DFT results

| Crystal | Space group | System | Method | Remark | Result |
|---|---|---|---|---|---|
| o-HfO₂ | Pca2₁, orthorhombic | Sr_Hf–Y_Hf pair, ground-state structure at each charge state q | r2SCAN | the pair may not be bound; not checked against measurements | relaxation volume (charge -3, Fermi level at the valence band top) 23.9 Å³; relaxation volume (charge -3, Fermi level at the conduction band bottom) 18.5 Å³; slope of the formation energy with tensile biaxial strain in the (001) plane (charge -3, Fermi level at the valence band top) -417 meV/%; slope of the formation energy with tensile strain under uniaxial stress along [100] (charge -3, Fermi level at the valence band top) -61 meV/% |
| zincblende ZnS | F-43m, cubic | Si_Zn–V_Zn pair, lowest-energy structure on the migration pathway | HSE06 | not checked against measurements | relaxation volume (charge 0) -8.2 Å³ |
| sapphire (Al₂O₃) | - | Hf_Al–Y_Al pair, ground-state structure at each charge state q | HSE06 | not checked against measurements | relaxation volume (charge +1, Fermi level at the valence band top) 23.1 Å³; relaxation volume (charge +1, Fermi level at the conduction band bottom) 31.3 Å³; slope of the formation energy with tensile biaxial strain in the (001) plane (charge +1, Fermi level at the valence band top) -641 meV/%; slope of the formation energy with tensile strain under uniaxial stress along [100] (charge +1, Fermi level at the valence band top) -225 meV/% |
| diamond cubic Si | Fd-3m | Pt on Si's site next to Te on Si's site, in its lowest form at each charge | r2SCAN | - | relaxation volume (charge +1, Fermi level at the valence band top) 11.9 Å³; relaxation volume (charge +1, Fermi level at the conduction band bottom) 9.1 Å³; slope of the formation energy with tensile biaxial strain in the (001) plane (charge +1, Fermi level at the valence band top, minimum over orientations) -137 meV/%; slope of the formation energy with tensile biaxial strain in the (001) plane (charge +1, Fermi level at the valence band top, maximum over orientations) -68 meV/%; slope of the formation energy with tensile strain under uniaxial stress along [110] (charge +1, Fermi level at the valence band top, minimum over orientations) -88 meV/%; slope of the formation energy with tensile strain under uniaxial stress along [110] (charge +1, Fermi level at the valence band top, maximum over orientations) 24 meV/% |
| 4H-SiC | P6₃mc, hexagonal | fluorine-on-carbon substitution paired with a vanadium-on-silicon substitution, ground-state structure at each charge state q | r2SCAN | not checked against measurements | relaxation volume (charge +2, Fermi level at the valence band top) 8.2 Å³; relaxation volume (charge +2, Fermi level at the conduction band bottom) 8.9 Å³; slope of the formation energy with tensile biaxial strain in the (001) plane (charge +2, Fermi level at the valence band top) -297 meV/%; slope of the formation energy with tensile strain under uniaxial stress along [100] (charge +2, Fermi level at the valence band top, minimum over orientations) -121 meV/%; slope of the formation energy with tensile strain under uniaxial stress along [100] (charge +2, Fermi level at the valence band top, maximum over orientations) -118 meV/% |
| InP | - | N_P–V_P pair, ground-state structure at each charge state q | r2SCAN | - | relaxation volume (charge -1, Fermi level at the valence band top) -48.2 Å³; relaxation volume (charge -1, Fermi level at the conduction band bottom) -61.9 Å³; slope of the formation energy with tensile biaxial strain in the (001) plane (charge -1, Fermi level at the valence band top, minimum over orientations) 102 meV/%; slope of the formation energy with tensile biaxial strain in the (001) plane (charge -1, Fermi level at the valence band top, maximum over orientations) 337 meV/%; slope of the formation energy with tensile strain under uniaxial stress along [110] (charge -1, Fermi level at the valence band top, minimum over orientations) 42 meV/%; slope of the formation energy with tensile strain under uniaxial stress along [110] (charge -1, Fermi level at the valence band top, maximum over orientations) 169 meV/% |
| monoclinic ZrO₂ | P2₁/c, monoclinic | Si_Zr–Sr_Zr pair, ground-state structure at each charge state q | r2SCAN | not checked against measurements | relaxation volume (charge -2, Fermi level at the valence band top) 23.0 Å³; relaxation volume (charge -2, Fermi level at the conduction band bottom) 22.7 Å³; slope of the formation energy with tensile biaxial strain in the (001) plane (charge -2, Fermi level at the valence band top) -132 meV/%; slope of the formation energy with tensile strain under uniaxial stress along [100] (charge -2, Fermi level at the valence band top) -158 meV/% |